Simulation summary

ScHf2Pt3 in Pmmn by r²SCAN -> volume 18.6 Å³ per atom
V2CoNiIr2Al2 in P-4m2 by r²SCAN (remark: metallic, and in good metals electrons carry most of the heat) -> bulk over shear modulus 3.14, longitudinal sound speed 5.51 km/s, transverse sound speed 2.61 km/s, mean sound speed 2.93 km/s, Debye temperature 372 K, minimum lattice thermal conductivity 1.1 W/(m K)
CrMnIrAl in F-43m by r²SCAN -> wavelength (dip in reflectance) 450 nm, reflectance (dip in reflectance) 38 %
Li2BeBr4 in I-42m by r2SCAN+rVV10 -> energy above hull 33 meV/atom, cohesive energy 3.32 eV/atom, density 3.16 g/cm³